Calculated properties

ωB97M-V//ωB97X-D3(BJ) run on gas-phase dissociation Sc(OMe)2⁺ → Sc(OMe) + OCH3⁺ (rearranged) (remark: not checked against measurements) finished: dissociation energy at 0 K = 5.98 eV
hybrid DFT (HSE06) run on Au_Mo defect in a free-standing 2H-MoS2 monolayer (remark: a lower bound, as the guest's own compounds aren't counted; not checked against measurements) finished: ΔE_f, neutral charge state, Mo-rich, Au supplied by fcc Au = 7.59 eV, ΔE_f, neutral charge state, S-rich, Au supplied by fcc Au = 4.67 eV